First-principles data

When Cs3BaSr2Cl9 in P-3m1 is calculated with r2SCAN+rVV10, the energy separation between the two highest valence bands is 0.00 eV.

We ran r2SCAN shifted to the HSE06 gap on Y2Ge2O7 in P-1 and found that its long-wavelength index of refraction is 1.84, its electronic part of the relative permittivity (ε_el) is 3.38, its n at 589 nm is 1.86, its long-wavelength birefringence is 0.022, its optical birefringence at 589 nm is 0.023 and its Abbe value is 50. In the lab, Y2Ge2O7 (P41212) shows a refractive index of 1.84.

When SrLa5In3 in P-62m is calculated with DFT-r2SCAN, the V_zz(Sr) is 2.47 ×10²¹ V/m², the asymmetry parameter of the electric field gradient at Sr is 0.00, the magnitude of the Sr quadrupole coupling constant is 18.2 MHz and the max. NQR freq. (Sr) is 3.04 MHz.

When ScMo4 in I4/m is calculated with DFT-r2SCAN, the magnitude of the Mo quadrupole coupling constant is 2.46 MHz and the max. NQR freq. (Mo) is 0.681 MHz.

When Ca2AsN3 in Cmce is calculated with r2SCAN shifted to the HSE06 gap, the long-wavelength index of refraction is 2.21, the electronic part of the relative permittivity (ε_el) is 4.88, the n at 589 nm is 2.28, the long-wavelength birefringence is 0.108, the optical birefringence at 589 nm is 0.115 and the Abbe value is 25.

When Cu5As2 in Ibam is calculated with DFT-r2SCAN, the average atomic basin volume of copper from Bader analysis is 11.7 Å3 and the average atomic basin volume of arsenic from Bader analysis is 17.8 Å3.

We ran r2SCAN+rVV10 on AuCl2 in P-1 and found that its energy above the ground-state hull is 0.0 meV atom⁻¹, its cohesive energy of the solid is 2.57 eV/atom, its volumetric mass density is 6.00 g/cm^3 and its DFT+SOC formation energy is -0.421 eV/atom. As measured, AuCl2 (phase not stated) has a density of 5.1 g/cm³ (288 to 298 K).

We ran r2SCAN+rVV10 on CsLaHgTe3 in Cmcm and found that its a-axis electron effective mass is 0.21 m_0, its electron effective mass m_e* along the c direction is 0.30 m_0 and its m_e* along b is 0.52 m_0.